Simulation summary

Compound, Symmetry, System, Theory, Remark, Result
rutile TiO2, "P42/mnm, No. 136", "(100) surface plane, 11.5 Å thin film", DFT-PBEsol, -, average nearest-neighbour interatomic distance 1.876 Å; separation of the film's two opposite outermost atomic planes 11.09 Å; shortest interatomic distance d_min 1.838 Å
Sn2Si4C5Ge, "Cm, No. 8", "neutral interstitial C (C(i)), pure-element reservoirs, 36-atom supercell", PET-OMAD-S (machine-learned potential), -, formation energy E_f 3.72 eV
HfNbO4, I41/amd, -, MACE-MPA-0 (machine-learned potential), -, mean atomic volume 10.8 Å³ per atom
Sn2GeSiO8, Cmmm, "neutral Sn vacancy, 24-atom cell", DFT (LDA), "doubtful: the moment doesn't fit the electron count, so bands are partly filled on this k-mesh", total spin magnetic moment of the cell 3.638 μB; largest on-site spin moment 0.467 μB
ordered Sn0.5Ge0.5S, "Pmc21, No. 26", "2D sheet, 2 monolayers", PBE0@PBE, -, theoretical electronic band gap 2.04 eV
awaruite (Ni3Fe), -, -, vdW-DF-cx, doubtful, mean Fermi velocity ⟨vF⟩ 3.245 10⁵ m/s
In2SbP, P-4m2, -, DFT-PBE, -, mean atomic volume 31.2 Å³ per atom
PbSnO2, P4mm, -, MACE-MPA-0 (machine-learned potential), doubtful: it includes the strain energy of another functional's geometry, ΔHf -1.34 eV atom⁻¹
Ga3NPAs, "Cm, No. 8", "(010) surface plane, 3.7 Å thin film", DFT-PBEsol, -, average nearest-neighbour interatomic distance 2.021 Å; separation of the film's two opposite outermost atomic planes 2.994 Å; shortest interatomic distance d_min 1.848 Å
C, Fd-3m, "(111) surface, 6.2 Å film, hydrogen-capped", DFT-r2SCAN, -, electron affinity 0.58 eV
ordered W0.5Mo0.5STe, "P3m1, No. 156", "Te-site Bi (Bi(Te)) (next to 3 Mo), 1 out of 8", PBE+D3(BJ), -, energy of substitution 1.17 eV
Na2CoFeF6, "C2/m, No. 12", -, DFT-PBE, -, unit cell dimension a 10.37 Å; b 3.091 Å; lattice constant c 7.547 Å; density ρ 3.772 g/cm^3; average nearest-neighbour interatomic distance 2.118 Å; angle between the a and c axes of the conventional cell 90.42 °
BN, "F-43m, No. 216", "(110) surface plane, 6.4 Å thin film", DFT-PBEsol, -, γ_surf 3.19 J/m2
Mg2Zn2HF7, Cm, -, PET-MAD-S 1.6 (machine-learned potential), -, mean atomic volume 11.0 Å³ per atom
SrPbHf2O6, "I-42m, No. 121", "(100) surface plane, 5.7 Å thin film", WC, doubtful: it includes the strain energy of another functional's geometry, γ_surf 1.14 J/m2
Sc2InN3, "Immm, No. 71", "neutral antisite Sc on the In sublattice (Sc(In)), calculated in a cell of 30 atoms", DFT-HSE06, -, theoretical maximum gap around the Fermi energy 2.144 eV; theoretical energy gap between occupied and unoccupied states 2.144 eV